We ran r²SCAN on Pd migration by the interstitial mechanism in monoclinic HfO2 (P21/c) (path: the lowest for long-range travel within one plane, charge 0) (remark: a rival form or path lies close; it may have changed its form; not checked against measurements) and found that its diffusion barrier at +2% equibiaxial strain in the (001) plane is 2.143 eV.
We ran r²SCAN on vacancy-assisted diffusion of substitutional Sn on La sites in hexagonal lanthanum oxide (path: the lowest for long-range travel within one plane, charge -2) (remark: a rival form or path lies close; depends on the cell's size; it may have changed its form; not checked against measurements) and found that its diffusion barrier at +2% equibiaxial strain in the (001) plane is 1.267 eV.
We ran r²SCAN on Sb migration by the vacancy mechanism in CuAu-I ordered InGaAs2 (P-4m2) (an ordered alloy, path: the lowest for long-range travel, on As's site, paired with a vacancy of As, charge +1) (remark: a rival form or path lies close; it may have changed its form; not checked against measurements) and found that its diffusion barrier at +2% equibiaxial strain in the (001) plane is 2.689 eV.
When Ge interstitial migration in IGZO (No. 10) (with its cations ordered, path: the lowest for long-range travel along one line, charge +2) is calculated with r²SCAN (remark: a rival form or path lies close; it may have changed its form; not checked against measurements), the diffusion barrier at +2% equibiaxial strain in the (001) plane is 1.434 eV.